Computed values

We ran DFT-PBEsol on polar Pca2₁ HfO2 with cation-site fractions of 3.12% Ca and 3.12% W (unstressed, a single quasi-random Hf30CaWO64 supercell, uniform P reversal in which polar and spacer layers trade places) (remark: the same calculation in r2SCAN+rVV10 missed its lab check; another path to the same state is lower; real films switch at far lower fields) and found that its Ec (intrinsic, max. path slope, forward) is 12.7 MV/cm and its ideal coercive field from the steepest point of the switching energy profile, backward is 12.8 MV/cm.
We ran optB86b-vdW on a bilayer of ZrSSe (Se-Zr-S from the bottom) on PtSe2 in AbC AcB stacking (sites lettered from the bottom, anions in capitals, strained to a common lattice) (remark: not checked against measurements) and found that its VB edge position relative to E_vac on the upper side is -5.595 eV and its CBM energy referenced to the top-surface vacuum level is -5.313 eV.
When the C-B pair (C_N–B_Si) in beta-Si3N4 (N site, CN = 3 (Si), d_avg = 1.73 Å, M = 1 μB (q = +1), 0 μB (q = 0)) is calculated with HISS (remark: other motions may carry the capture; the carrier changes its orbital on the way; such barriers missed their lab check, and real ones can be far lower), the Marcus barrier for electron capture in charge state +1 is 1.14 eV.
We ran DFT-HSE06 on Zr on a lattice site in C (Fd-3m) (charge -1, spin 1/2, about D2d symmetry, nucleus: C with 4 C at 1.53 to 1.55 Å, 4.38 Å from the atom with the most spin, mean of 8 alike) and found that its carbon-13 contact hyperfine coupling is 7.86 MHz, its anisotropic ¹³C HFC A_aniso (A∥ = A_iso + 2A_aniso) is 0.25 MHz, its Voronoi atomic spin population ρ is 0.002 electrons and its s-projected spin magnetization within the atom's PAW sphere is 0.001 electrons.
When Rh(CH2CHCH2)2 on I/Rh(111) at an I precoverage of 3.8 atoms/nm² (simulation cell of 1.57 nm² in the surface plane) is calculated with rev-vdW-DF2 (remark: this method missed its lab check on clean surfaces), the formation energy w.r.t. Rh(s) + CH4(g) + H2(g) is 5.57 eV.
We ran HSE06+D3(BJ) on a single nitrogen vacancy close to the hBN/1L WSe2 heterointerface (5.1 Å into the h-BN from interface 1, at a site bonded to 3 B, Fermi level at the VBM of monolayer WSe2, against N2 molecules) (remark: one site in one model; includes a wider rearrangement of the stack; not checked against measurements) and found that its formation energy for a defect charge of +1 is 6.57 eV.
When GaN (P63mc) with Zr on 1.39% of the Ga sites (6.1×10²⁰ cm⁻³) (periodic array of neutral dopants, at the undoped r2SCAN lattice) is calculated with DFT-r2SCAN (remark: not checked against measurements), the Δ_SOC(EF − EC) for the undoped host with rigid bands at the same electron concentration n is 0.000 eV.
We ran DLPNO-CCSD(T)/CBS//B3LYP-D4 plus ωB97M-V/SMD solvation on the aqueous cleavage of the Si-O bond of Si(CH3)2(OH)-OH (a cluster model of a low-k organosilicate) by water (3 further explicit waters, in pure water, associative path) (remark: this method missed its lab check; in ωB97M-V/SMD it lies below a neighboring minimum, so is no barrier from that side) and found that its Gibbs free energy of the second transition state (H transfer) relative to the separated reactants at 25 °C is 129.7 kJ/mol and its Gibbs free energy change at 25 °C from the isolated reactants to the third transition state (transfer of hydrogen) is 133.6 kJ/mol.
We ran rev-vdW-DF2 on the reaction Al(dmap)(CH3)* → Al(dmap)* + CH3* on Al/Cu-terminated θ-CuAl2(101) (dmap: 1-dimethylamino-2-propoxide) (remark: this method missed its lab check) and found that its activation barrier relative to the adsorbed reactant is 0.95 eV.
When the reaction Sc(THF)2* + 3 F* → Sc vacancy + ScF3(THF)2(g) at a top Sc atom (originally bonded to 5 F) on ScF3(100), fivefold site (lateral cell area of 1.62 nm²) is calculated with RPBE//r²SCAN+rVV10 (remark: not checked against measurements; a state may be metastable; includes a rearrangement of the surface; the vacancy's form may be peculiar to r2SCAN+rVV10), the energy change on desorption of the etch product is 2.29 eV.
When the oxygen vacancy (V_O) close to the interface of arsenic-terminated GaAs(001) with Al2O3 (4.0 Å deep in a-Al2O3 from interface 1 (top As-terminated (001) surface of GaAs), 3-fold Al-coordinated site) is calculated with DFT-HSE06 (remark: one site in one model), the M_tot (spin) for charge state +1 is 1 μB, the shortest Al···Al separation across the vacancy, charge state +1 is 3.18 Å and the Hirshfeld spin on the main spin-bearing atom, Al, q = +1 is 0.46 μB.
We ran HSE06 (relaxed in HSE06) on a single H substituting for one O in amorphous In–Al oxide of composition In:Al = 2:1 (averaged over sites) (remark: a learned potential made the glass; not checked against measurements) and found that its vacancy-filling energy per H relative to H2 gas, with charge 0 empty and +1 filled and the Fermi energy at the conduction-band minimum (negative if favorable) is -0.27 eV and its vacancy-filling energy per H relative to H2 gas, with charge +2 empty and +1 filled and the Fermi energy at the conduction-band minimum (negative if favorable) is -0.18 eV.
We ran HSE06 ΔSCF on r²SCAN geometries on a metal with a share of the trapped electrons at an O vacancy holding one H (charge -1; with two electrons trapped on metals) in amorphous mixed oxide of indium, gallium and zinc in the atomic proportions 1:3:2 (remark: not checked against measurements; a learned potential made the glass; without the cell's charged background, about 0.2 eV higher per unit of positive charge; some sites may ionize in a larger cell; some sites include a lasting rearrangement of the glass; most sites are probably less stable than at charge +1) and found that its average In 3d chemical shift at 13 indium sites from the mean indium binding energy in the defect-free film is -0.56 eV, its lower end of the range of In 3d binding-energy shifts ΔEb at 13 In sites (zero at the In mean of the film without defects) is -1.10 eV, its highest indium 3d binding-energy shift among the 13 sites occupied by indium, with that element's mean in the defect-free film taken as zero is -0.20 eV, its In 3d core-level shift (CLS) averaged over the 5 sites with 3 O as bonded neighbours and referenced to the mean In binding energy in the defect-free film is -0.62 eV, its In 3d core-level shift (CLS) averaged over the 8 sites with 4 O as bonded neighbours and referenced to the mean In binding energy in the defect-free film is -0.52 eV and its average Zn 2p chemical shift at 11 zinc sites from the mean zinc binding energy in the defect-free film is -0.22 eV.
When an O atom (bonded to 3 In and 1 Zn; 3.68 Å from the defect) at interstitial H (charge -1; as a hydroxyl; nearest metals Zn at 2.4 Å, Zn at 2.5 Å, Zn at 2.8 Å, Zn at 2.8 Å and Zn at 2.8 Å) in amorphous In-Zn mixed oxide with a molar In-to-Zn ratio of 1:1 is calculated with DFT-r2SCAN (remark: such values missed their lab check; a learned potential made the glass; it may ionize in a larger cell; metals trap two of the electrons, and in HSE06 such forms are almost never as stable as charge +1), the ¹⁷O quadrupolar coupling constant C_Q is -2.28 MHz and the electric-field-gradient (EFG) asymmetry η is 0.48.
We ran HSE06-D3(BJ)//r²SCAN+rVV10 on the etch step (*O)2SiCl2 + HCl(g) → (*O)SiCl3 + *OH (HCl breaking the Si-O back bond; once the site has reacted with 1 HCl) on hydroxylated α-cristobalite SiO2(101) (4.9 OH/nm², single silanols) (periodic slab with a lateral area of 1.63 nm²) (remark: not checked against measurements) and found that its initial-state adsorption energy Ead (negative for binding) is -0.44 eV, its product energy minus the sum of the isolated reactant energies is 0.71 eV and its reaction energy E_rxn of product formation at the best site located, referenced to infinitely separated reactants is -0.01 eV.
We ran r²SCAN ΔSCF on the O atom (of those within 4 Å) whose 1s level changes most at an O vacancy holding one H (charge +1) in amorphous In-Ga oxide (In:Ga = 1:5) (remark: not checked against measurements; a learned potential made the glass; some sites aren't minima in HSE06; some sites include a lasting rearrangement of the glass) and found that its intersite spread in the chemical shift of the O 1s photoelectron binding energy (1σ, 24 sites) is 0.33 eV.
When gaseous InH2Cl (name: chlorodihydridoindium) is calculated with binary-encounter-Bethe (BEB) theory on G0W0 levels//ωB97X-D3(BJ) (remark: not checked against measurements), the total electron-impact ionization cross section Q_ion(100 eV) is 8.38 Å², the total electron-impact ionization cross section Q_ion(200 eV) is 6.70 Å², the total electron-impact ionization cross section Q_ion(500 eV) is 4.03 Å² and the total electron-impact ionization cross section Q_ion(1000 eV) is 2.48 Å².
When Si on Ga's site with added H (charge +2; 1.8 Å into the amorphous InGa3Zn2O8 from the interface; nearest its centre are O at 0.9 Å, H at 1.7 Å and Si at 1.7 Å) in a stack of a-HfO2/a-InGa3Zn2O8 stack is calculated with PBEsol on HSE06 geometries (remark: atoms' shifts narrowly missed their lab check; one small model of the interface; includes a wider rearrangement of the stack), the initial-state In 3d XPS shift produced by the defect at a single atomic site 3.7 Å from its center is 0.35 eV, the initial-state O 1s XPS shift produced by the defect at a single atomic site 4.3 Å from its center is 0.09 eV, the initial-state Ga 2p XPS shift produced by the defect at a single atomic site 4.4 Å from its center is 0.24 eV, the initial-state O 1s XPS shift produced by the defect at a single atomic site 4.5 Å from its center is 0.35 eV and the initial-state Zn 2p XPS shift produced by the defect at a single atomic site 4.9 Å from its center is 0.27 eV.
When initially bare Al(100), after adsorbing 0.8 S per nm² (1.27 nm² cell) is calculated with r²SCAN+rVV10, the number of broken back bonds per cell is 0.
When an O atom (neighbours Ga at 1.87 Å (which has 5 O), In at 2.15 Å (6 O), Ga at 2.17 Å (5 O), In at 2.23 Å (5 O); 2.48 Å from the defect) at interstitial H (charge -1; as H on metal; nearest metals In at 1.8 Å, In at 2.0 Å, Ga at 2.7 Å, Ga at 2.9 Å and Ga at 3.0 Å) in amorphous In-Ga oxide (In:Ga = 1:2) is calculated with DFT-r2SCAN (remark: not checked against measurements; a learned potential made the glass; usually not the lowest form at this charge; without the cell's charged background, about 0.2 eV higher per unit of positive charge; with the core hole its sign may differ), the initial-state oxygen 1s core-electron binding energy minus its mean value in the film without defects is -0.76 eV and the initial-state O 1s core-level shift (CLS) from the same atom's binding energy in the pristine structure is -0.62 eV.
When a C atom (in C3H8AlO2; bonded to H, O and 2 C) of the adsorbed product of the step O-AlMe(OiPr)* + H2O → O-Al(OH)(OiPr)* + CH4 (earlier: AlMe2(OiPr) monomer binds at O-H and loses Me as CH4) on hydroxylated m-HfO2(-111) slab with 2.3 singly coordinated and 2.3 bridge-bonded OH groups per nm² of surface (areal coverage of 0.76 per square nanometer) is calculated with r²SCAN on r²SCAN+rVV10 geometries (remark: the product may have lower forms), the net Bader charge of the carbon atom in the ground state is 0.53 e, the Bader charge of C with the core hole (hole charge included) is -0.56 e and the extra electrons in the adsorbate's Bader volumes with the core hole relative to the ground state (overestimate of charge transfer) is 0.14.
We ran r²SCAN ΔSCF on r²SCAN+rVV10 geometries on a surface O atom (bonded to H and 2 La, and to Hf of the adsorbate; level with the adsorbate-free surface's top heavy atom) beside the adsorbed product of the step O-Hf(NMe2)3* + H2O → O-Hf(NMe2)2(OH)* + HNMe2 (earlier: Hf(NMe2)4 binds at O-H and loses NMe2 as HNMe2) on hydroxylated hexagonal La2O3(0001), with 10.0 OH per nm² (coverage 0.83 per nm²) (remark: its lab check passed, but had no case like this; one of several forms of this termination; the surface is metastable, as it has a lower form; the substrate's O line converged slowly; the product may have lower forms; a little less sure, as it converged slowly) and found that its O 1s BE shift from the substrate signal is 2.74 eV and its O 1s final-state shift vs. the substrate line is 1.38 eV.
When F⁻ attack on a ScF2(H2O)-NHSc(OH)2(H2O) cluster representing ScN with Sc–N bond rupture in aqueous medium (3 additional explicit H₂O, etchant at 1 mol L⁻¹, path starting with binding of the new group at the metal center) is calculated with PBE0-D3(BJ)/SMD//B3LYP-D4 (remark: this method missed its lab check; includes the metal's uptake of water; the metal may hold too few waters; forms with a further bridge, which can be much lower, were left out), the Gibbs energy change ΔG for forming the prereaction complex from the separated reactants at 25 °C is -51.0 kJ/mol, the free energy of the Sc–F bond-forming transition state TS1 relative to the isolated reactants at 25 °C is -11.2 kJ/mol, the G_rel of the intermediate after coordination of a new non-water ligand to the metal and before bond cleavage (25 °C, reference: separated reactants) is -73.0 kJ/mol, the ΔG(separated reactants → TS2) for Sc–N bond cleavage with transfer of hydrogen at 25 °C is -21.0 kJ/mol and the G(product complex) − G(separated reactants) at 25 °C is -135.4 kJ/mol.
When a Zn atom (bonded to 4 O; 3.97 Å from the defect) at interstitial H (charge -1; as H on metal; nearest metals Zn at 1.7 Å, Zn at 1.9 Å, In at 2.3 Å, Ga at 2.4 Å and Zn at 3.1 Å) in amorphous mixed oxide of indium, gallium and zinc in the atomic proportions 5:1:3 is calculated with DFT-r2SCAN (remark: not checked against measurements; a learned potential made the glass; usually not the lowest form at this charge; without the cell's charged background, about 0.2 eV higher per unit of positive charge; with the core hole its sign may differ), the initial-state zinc 1s core-electron binding energy minus its mean value in the film without defects is -0.41 eV and the initial-state Zn 1s core-level shift (CLS) from the same atom's binding energy in the pristine structure is -0.16 eV.
We ran DFT-r2SCAN on an O atom (bonded to 1 Ga and 3 Zn; 2.87 Å from the defect) at interstitial H (charge -1; as a hydroxyl; nearest metals Ga at 2.3 Å, Zn at 2.4 Å, Zn at 2.6 Å, Zn at 2.7 Å and Zn at 3.0 Å) in amorphous Ga-Zn mixed oxide with a molar Ga-to-Zn ratio of 1:2 (remark: such values missed their lab check; a learned potential made the glass; metals trap two of the electrons, and in HSE06 such forms are almost never as stable as charge +1; includes a lasting rearrangement of the glass) and found that its ¹⁷O quadrupolar coupling constant C_Q is -3.13 MHz and its electric-field-gradient (EFG) asymmetry η is 0.10.
When the second TS of Si-N bond scission by the H2F3⁻ ion in aqueous solution (Si(NHSiH3)F2-NHSiH3 cluster model of silicon nitride) (3 further explicit waters, etchant at 1 mol/L, associative path; at this point: 2 H transfers) is calculated with B3LYP-D4/C-PCM, the d(Si–N) for the bond to the leaving group is 1.714 Å and the imaginary frequency magnitude is 936 cm^-1.
When an O atom (bonded to 4 Zn; 3.26 Å from the defect) at an O vacancy holding one H (charge +1; as H on metal; the missing O was bonded to 2 In and 2 Zn; nearest metals Zn at 1.9 Å, Zn at 2.2 Å, In at 2.4 Å, In at 2.4 Å and Zn at 3.1 Å) in amorphous In-Zn mixed oxide with a molar In-to-Zn ratio of 1:3 is calculated with LAK on r²SCAN geometries (remark: such values missed their lab check; a learned potential made the glass), the ¹⁷O quadrupolar coupling constant C_Q is -1.56 MHz.
When a pair made of vanadium in an interstitial position and Au on a lattice site in diamond cubic Si (total spin moment of 2 μB in the 0 charge state and 3 μB in the -1 charge state) is calculated with DD-r²SCAN + one-dimensional multiphonon theory with HSE06 coupling (remark: from an extrapolated curve; other routes probably dominate; such values missed their lab check badly, and real capture can be far faster), the direct non-radiative multiphonon capture cross-section for electrons at 300 K, defect initially in charge state 0 is 6.3e-19 cm².
When Y/W-codoped Hf0.5Zr0.5O2 in the antipolar Pbca phase, 6.25 cation% Y and 3.12 cation% W (stress-free, Zr15Hf14Y2WO64 SQS supercell, one configuration) is calculated with r²SCAN+rVV10 (remark: not checked against measurements), the min(apc, bpc, cpc) is 5.026 Å, the bpc (apc ≤ bpc ≤ cpc) is 5.080 Å and the length of the longest pseudocubic cell edge is 5.247 Å.
We ran LAK on r²SCAN geometries on an O atom (bonded to 2 In, 1 Ga and 1 Zn; 3.54 Å from the defect) at an O vacancy (charge +2; the missing O was bonded to 2 In and 2 Zn; nearest metals Zn at 2.1 Å, In at 2.2 Å, In at 2.4 Å, Zn at 3.1 Å and In at 3.8 Å) in amorphous In-Ga-Zn oxide (In:Ga:Zn = 3:1:1) (remark: such values missed their lab check; a learned potential made the glass) and found that its ¹⁷O quadrupolar coupling constant C_Q is 1.05 MHz.
When an additional Br atom in a-Ti35Si22N43 (1 cell, minimum-energy site, neighbor distances d(Ti) = 2.52, 2.63, 2.69, 2.71 Å, excl. ZPE) is calculated with DFT-r2SCAN (remark: not checked against measurements; a site's energy may be too low, if the glass itself settled; a most stable site has a host atom moved to another place, and a lower one may have been missed; a learned potential made the glass), the solution energy per atom at the energetically most favourable site, relative to Br2(g) is -0.26 eV.
When the second transition state in the aqueous oxidation of the Ge-Ge bond of Ge(OGeH3)3-GeH3 (a cluster model of germanium under its native oxide) by H2O2 (3 further explicit waters, etchant at 1 mol/L, multistep oxidation; at this point: Ge-O forms, Ge-Ge breaks, O-O breaks and H transfer) is calculated with B3LYP-D4/C-PCM, the Ge-Ge bond distance (bond to the leaving group) is 2.544 Å and the imaginary frequency magnitude is 442 cm^-1.